Calculated properties

Calculations on ZnBaSi (P6<sub>3</sub>/mmc) with HSE12 yield a calculated band gap of 0.00 eV.
With DFT (r2SCAN), we obtain for MgPo (magnesium polonide) (F-43m) an elastic constant C44 of 16.03 GPa, a Poisson's ratio (Hill average) of 0.341, a longitudinal speed of sound in a polycrystal of 3.007 km/s, a transverse speed of sound in a polycrystal of 1.477 km/s and an elastic Debye temperature of 148.3 K.